Simulation summary

Y2PtSi (#11) was studied in PET-OMAD-S (machine-learned potential), where its bulk modulus equals 94 GPa. The (11-20) surface of Sc4PtNi3 (#166) (6.7 Å thick layer) was studied in r²SCAN+rVV10, where its work function equals 3.74 eV. A neutral In vacancy in Ag9In2Ga (P4/mmm) (24-atom cell) was studied in HISS, where its density of states within about 0.4 eV of the Fermi level equals 0.255 states/eV per atom. The (0001) surface of BaMg3 (#194) (10.7 Å thick layer) was studied in DFT (LDA), where its density of states within about 0.2 eV of the Fermi level equals 1.036 states/eV per atom. Vanadium at the tin position in Ba2TiSnO6 (#225) (sublattice concentration 1/4) was studied in BLYP, where its net spin moment of the cell equals 1 μB and its largest spin moment on one atom equals 0.813 μB. The (010) surface of Sr2ZnNAs (P21/m) (6.0 Å film) was studied in N12-SX, where its calculated band gap equals 1.37 eV. Within hybrid DFT (HSE06), Zr2RuZn (P4/mmm) is found to have a density of states within about 0.2 eV of the Fermi level of 0.240 states/eV per atom. Within SevenNet-0 (machine-learned potential), Ir substituting for Se (site 2 of 2) in beta-SeO2 (Pmc21) (1 in 8) (remark: doubtful: it includes the strain energy of another functional's geometry) is found to have a substitution energy of 2.27 eV. Lithium at the palladium position (site 2 of 3) in Fe6CoPd3Ni2 (#99) (with 16.7% lithium) was studied in BEEF-vdW, where its density of states within about 0.4 eV of the Fermi level equals 0.850 states/eV per atom, its spin polarisation near the Fermi level equals -59.70 %, its net spin moment of the cell equals 39.75 μB and its largest spin moment on one atom equals 2.803 μB. Within DFT-PBEsol, a neutral silver interstitial defect in cubic barium silicide (48-atom host supercell, Ba-rich regime) is found to have a defect formation energy of 2.19 eV. A neutral Ru-on-Cu antisite in Ba3RuCu2O9 (P-3m1) (30-atom cell, from the pure elements) was studied in DFT (r2SCAN), where its defect formation energy equals -3.23 eV. Within DFT (r2SCAN), cobalt at the iridium position in IrPd7 (#225) (sublattice concentration 1/4) is found to have a lattice constant a of 7.792 Å, a mean distance from the doped site to its 12 nearest neighbours of 2.742 Å and a change in volume per atom of 0.170 %.